formula, case, functional, remark, "free-surface segregation energy (substitutional, bulk CoSi2 reference, solute on the CoSi2 fracture face, negative = binding) [eV]"
S replacing Si at the coincidence-lattice interface between Si-terminated CoSi2(111) and β-Si3N4(0001), "A = 0.49 nm² per solute, coincidence lattice of 4:1 surface meshes, azimuthal rotation 0°, Si3N4 strained by -1.2% and -1.2%", r²SCAN, "not checked against measurements; an idealized interface, with no sites tried inside the Si3N4; the fracture surfaces are metastable", -1.95